Crystal; Case; Theory; Remark; Result
Ti(cyclo[CCHCHCHCH]) adsorbed on Si-terminated C54-TiSi2(111); -; RPBE//rev-vdW-DF2; the same calculation in rev-vdW-DF2 missed its lab check; E_f [reference phases: Ti(s), CH4(g), H2(g)] 5.23 eV
product complex of the gas-phase reaction Hf(CH3)2Cp2 + HOSiH2OSiH2OH → Hf(OSiH2OSiH2OH)(CH3)2Cp + CpH; "singlet; second reactant: a molecular model of a pair of neighbouring silanols; surface modeled: silica"; r2SCAN-D4//ωB97X-D3(BJ); not checked against measurements; enthalpy relative to the separated reactants at 298 K -53.2 kJ/mol
reaction I2* → 2 I* on N-terminated ε-TaN(10-11); -; r2SCAN+rVV10//rev-vdW-DF2; "the same calculation in rev-vdW-DF2 missed its lab check; no saddle, as the path falls straight to the products; a reactant or product has no intact minimum"; top of the proposed energy profile, with the gas-phase reactant as the zero of energy -2.86 eV
Ga2Se3 monolayer (α-In2Se3 prototype); at -4% biaxial strain, in a form with sixfold metals and the middle anion centred (AbCaB), on the polar form's lattice; HSE06 on r2SCAN+rVV10 geometries; not checked against measurements; energy measured from that of the polar configuration 325.88 meV per 5-atom cell